crystal  space group  case  theory  result
SrMgPd  P21/c  -  r2SCAN, for the best-conducting or the mean polarisation  energy of the lowest-lying plasmon mode for the most conducting or the mean polarization 7.65 eV
Mg3Ta2O8  I41/a  -  DFT (r2SCAN)  ε_inf 3.79; lowest zone-centre optical mode frequency 60 cm-1; frequency of the highest optical mode at the Γ point (LO–TO splitting included) 891 cm-1
K2ZnO2  Ibam  -  DFT (r2SCAN)  net magnetization 0.00 μ_B/atom
NaTaSiO5  C2/c  -  a fit to the RPA's screening (on r2SCAN's bands)  inverse screening length 1.35 Å⁻¹
MgHgGe2P4  I-4  start: r²SCAN  G0W0@r2SCAN  lowest direct r2SCAN+G0W0 bandgap 1.81 eV; energy of the minimum direct gap above Eg in r²SCAN-based G₀W₀ 0.00 eV
CaCu5-type YFe5  -  -  DFT (r2SCAN)  bulk modulus 119 GPa
CaV4O6  Cmcm  -  DFT (r2SCAN)  G 82 GPa; Young's modulus 213 GPa
Li5YS4  C2/m  -  r2SCAN+rVV10  theoretical density 2.43 g/cm3; formation energy ΔEcp relative to the most competing phases 16 meV/atom; atomisation energy per atom 4.22 eV/atom